Computed values

PBE run on Nd3GaN in Pm-3m finished: formation enthalpy = -0.79 eV/atom
r2SCAN+U run on NaAgFe2O4 in P2_1 finished: maximum atomic magnetic moment μ_max = 3.70 μB, net magnetization = 0.00 T, energy by which FM order is favored over the best competing order = -278 meV per magnetic atom
PBE run on tavorite-type iron fluorosulfate in C2/c finished: formation enthalpy = -1.44 eV/atom
r2SCAN+U run on Sr6Mn3O10 in Immm finished: formation enthalpy = -2.73 eV/atom
r2SCAN+U run on Na2Cd3Mo3F18 in C2 finished: mean atomic volume = 15.3 Å^3/atom
r2SCAN run on MgWMoO7 in R3m finished: formation enthalpy = -2.37 eV/atom
HSE06 run on Ca3MnS4 in R-3m finished: decrease in HSE06 Eg on switching to the FM configuration = 0.42 eV, HSE06 electronic gap with all magnetic moments aligned parallel = 2.68 eV
PBEsol run on Ta2Ni9Zn in I4/mmm finished: magnetic moment = 0.00 μB per atom
PBE run on BP3N6 in P-1 finished: mean atomic volume = 10.0 Å^3/atom
HSE06 run on RbInSn2Te6 in P1 finished: theoretical minimum vertical gap between the valence and conduction bands = 1.66 eV
PBEsol+DMFT at 600 K, paramagnetic run on Na2MnCl4 in Pbam, double counting: following, kelvin: 600 finished: theoretical energy gap of the paramagnetic state from dynamical mean-field theory = 5.2 eV, largest long-lived local moment along one axis in paramagnetic DMFT = 4.9 μB, maximum instantaneous local moment along a single axis (DMFT) = 4.88 μB
PBE run on Eu3Cu2P2N in R-3m finished: formation enthalpy = -0.92 eV/atom
r2SCAN run on Ba2HfSnO6 in Fm-3m finished: density = 7.75 g/cc, energy above the lowest-energy combination of other phases = -8 meV per atom, cohesive energy of the solid = 6.15 eV/atom
r2SCAN+rVV10 run on Y2Bi2Th3O12 in I4/mmm finished: density = 8.63 g/cc, energy above the lowest-energy combination of other phases = 34 meV per atom, cohesive energy of the solid = 6.90 eV/atom
r2SCAN run on CeNiAl4 in Cmcm finished: density = 4.80 g/cc, energy above the lowest-energy combination of other phases = 1 meV per atom, cohesive energy of the solid = 4.39 eV/atom, density of states at the Fermi level = 0.53 per eV per atom
HSE06 run on LiGeN in R-3m finished: theoretical minimum vertical gap between the valence and conduction bands = 2.44 eV